DFT results

Hg2PtI6 (P-1), gap: HSE06, wavelength: 589, thickness: 500 by r²SCAN with independent particles and HSE06's gap, at long wavelengths → static refractive index in the independent-particle approximation 2.54, zero-frequency birefringence at the independent-particle level 0.337
Li5Cr3O8 (P1), gap: HSE06, wavelength: 589, thickness: 500 by r²SCAN+U with independent particles and HSE06's gap, at long wavelengths → static refractive index in the independent-particle approximation 2.42, zero-frequency birefringence at the independent-particle level 0.318
BiCdS2Cl (Pnma), gap: own, wavelength: 494, thickness: 500 by r²SCAN+rVV10 with independent particles and r²SCAN+rVV10's gap, at long wavelengths → static refractive index in the independent-particle approximation 2.84, zero-frequency birefringence at the independent-particle level 0.243
FeVO3 (R-3), gap: HSE06, wavelength: 589, thickness: 500 by r²SCAN+U with independent particles and HSE06's gap, at long wavelengths → static refractive index in the independent-particle approximation 2.60, zero-frequency birefringence at the independent-particle level 0.115
Ag4(AsO4)Cl (P21), gap: HSE06, wavelength: 589, thickness: 500 by r²SCAN+rVV10 with independent particles and HSE06's gap, at long wavelengths → static refractive index in the independent-particle approximation 2.15, zero-frequency birefringence at the independent-particle level 0.039
β-CdC2O4, gap: HSE06, wavelength: 589, thickness: 500 by r²SCAN with independent particles and HSE06's gap, at long wavelengths → static refractive index in the independent-particle approximation 1.72, zero-frequency birefringence at the independent-particle level 0.296
Pb2O3 (R-3c), gap: HSE06, wavelength: 589, thickness: 500 by r²SCAN with independent particles and HSE06's gap, at long wavelengths → static refractive index in the independent-particle approximation 2.27, zero-frequency birefringence at the independent-particle level 0.089
Lu3TeS2Br3 (P21/m), gap: HSE06, wavelength: 589, thickness: 500 by r²SCAN+D4 with independent particles and HSE06's gap, at long wavelengths → static refractive index in the independent-particle approximation 2.23, zero-frequency birefringence at the independent-particle level 0.185
TlInCl2 (Pnma), gap: HSE06, wavelength: 450, thickness: 500 by r²SCAN+rVV10 with independent particles and HSE06's gap, at long wavelengths → static refractive index in the independent-particle approximation 2.35, zero-frequency birefringence at the independent-particle level 0.188
TmAgTe2 (P3m1), gap: HSE06, wavelength: 589, thickness: 500 by PBE with independent particles and HSE06's gap, at long wavelengths → static refractive index in the independent-particle approximation 2.97, zero-frequency birefringence at the independent-particle level 0.052
Ca2HfO4 (P21/c), gap: HSE06, wavelength: 589, thickness: 500 by r²SCAN+rVV10 with independent particles and HSE06's gap, at long wavelengths → static refractive index in the independent-particle approximation 1.88, zero-frequency birefringence at the independent-particle level 0.034
Sc4I3Cl3 (Cm), gap: HSE06, wavelength: 589, thickness: 500 by r²SCAN+rVV10 with independent particles and HSE06's gap, at long wavelengths → static refractive index in the independent-particle approximation 2.73, zero-frequency birefringence at the independent-particle level 0.073
thortveitite-type In2Si2O7, gap: HSE06, wavelength: 589, thickness: 500 by r²SCAN with independent particles and HSE06's gap, at long wavelengths → static refractive index in the independent-particle approximation 1.74, zero-frequency birefringence at the independent-particle level 0.064
Li2SiO3 (C2/m), gap: HSE06, wavelength: 157, thickness: 500 by r²SCAN with independent particles and HSE06's gap, at long wavelengths → static refractive index in the independent-particle approximation 1.69, zero-frequency birefringence at the independent-particle level 0.015; vs expt.: Li2SiO3 (amorphous): refractive index 1.559 (at 589 nm)
La2Se3 (P-3m1), gap: HSE06, wavelength: 589, thickness: 500 by r²SCAN with independent particles and HSE06's gap, at long wavelengths → static refractive index in the independent-particle approximation 2.63, zero-frequency birefringence at the independent-particle level 0.047
MgIn2Te4 (I-4), gap: HSE06, wavelength: 589, thickness: 500 by r²SCAN+rVV10 with independent particles and HSE06's gap, at long wavelengths → static refractive index in the independent-particle approximation 2.76, zero-frequency birefringence at the independent-particle level 0.021
ZrVF6 (Fm-3m), gap: HSE06, wavelength: 589, thickness: 500 by r²SCAN+U with independent particles and HSE06's gap, at long wavelengths → static refractive index in the independent-particle approximation 1.52, zero-frequency birefringence at the independent-particle level 0.003
NaSi2BO6 (C2), gap: HSE06, wavelength: 589, thickness: 500 by r²SCAN with independent particles and HSE06's gap, at long wavelengths → static refractive index in the independent-particle approximation 1.52, zero-frequency birefringence at the independent-particle level 0.008
LiLuBr2Cl2 (P2/c), gap: HSE06, wavelength: 589, thickness: 500 by r²SCAN+rVV10 with independent particles and HSE06's gap, at long wavelengths → static refractive index in the independent-particle approximation 1.83, zero-frequency birefringence at the independent-particle level 0.061
HfSnSeS2 (Pnma), gap: HSE06, wavelength: 589, thickness: 500 by r²SCAN+rVV10 with independent particles and HSE06's gap, at long wavelengths → static refractive index in the independent-particle approximation 2.96, zero-frequency birefringence at the independent-particle level 0.120
Lu2TiO5 (C2/m), gap: HSE06, wavelength: 589, thickness: 500 by r²SCAN with independent particles and HSE06's gap, at long wavelengths → static refractive index in the independent-particle approximation 2.07, zero-frequency birefringence at the independent-particle level 0.040
K2FeAuF6 (Fm-3m), gap: HSE06, wavelength: 589, thickness: 500 by r²SCAN+U with independent particles and HSE06's gap, at long wavelengths → static refractive index in the independent-particle approximation 1.65, zero-frequency birefringence at the independent-particle level 0.008
BaCdAu2(CN)6 (P1), gap: HSE06, wavelength: 589, thickness: 500 by r²SCAN with independent particles and HSE06's gap, at long wavelengths → static refractive index in the independent-particle approximation 1.82, zero-frequency birefringence at the independent-particle level 0.258
Sr2AsI (R-3m), gap: own, wavelength: 450, thickness: 500 by r²SCAN with independent particles and r²SCAN's gap, at long wavelengths → static refractive index in the independent-particle approximation 2.39, zero-frequency birefringence at the independent-particle level 0.013
ZrSnCl6 (P-31c), gap: HSE06, wavelength: 589, thickness: 500 by r²SCAN with independent particles and HSE06's gap, at long wavelengths → static refractive index in the independent-particle approximation 1.95, zero-frequency birefringence at the independent-particle level 0.155
Hf2Br6Cl (C2), gap: HSE06, wavelength: 589, thickness: 500 by r²SCAN+rVV10 with independent particles and HSE06's gap, at long wavelengths → static refractive index in the independent-particle approximation 2.23, zero-frequency birefringence at the independent-particle level 0.631
tetragonal MnV2O4 (I41/a), gap: own, wavelength: 589, thickness: 500 by r²SCAN+U with independent particles and r²SCAN+U's gap, at long wavelengths → static refractive index in the independent-particle approximation 2.36, zero-frequency birefringence at the independent-particle level 0.121
NaReO4 (I41/a), gap: G0W0, wavelength: 589, thickness: 500 by r²SCAN with independent particles and G0W0's gap, at long wavelengths → static refractive index in the independent-particle approximation 1.85, zero-frequency birefringence at the independent-particle level 0.008
Ag7ZrF15 (Cm), gap: HSE06, wavelength: 808, thickness: 500 by r²SCAN with independent particles and HSE06's gap, at long wavelengths → static refractive index in the independent-particle approximation 2.54, zero-frequency birefringence at the independent-particle level 0.599
MoO3 (Pm), gap: HSE06, wavelength: 589, thickness: 500 by r²SCAN+rVV10 with independent particles and HSE06's gap, at long wavelengths → static refractive index in the independent-particle approximation 2.32, zero-frequency birefringence at the independent-particle level 0.095; vs expt.: MoO3 (Pnma): refractive index 2.3
BaLuCuSe3 (Cmcm), gap: HSE06, wavelength: 589, thickness: 500 by r²SCAN with independent particles and HSE06's gap, at long wavelengths → static refractive index in the independent-particle approximation 2.55, zero-frequency birefringence at the independent-particle level 0.071